Simulation summary

DFT-r2SCAN predicts that orthorhombic NiIr in #62 has a field gradient Vzz (Ni) of 1.14 ×10²¹ V/m², a field gradient's asymmetry (Ni) of 0.33, a quadrupole coupling size (Ni) of 4.48 MHz and a highest NQR line (Ni) of 2.28 MHz.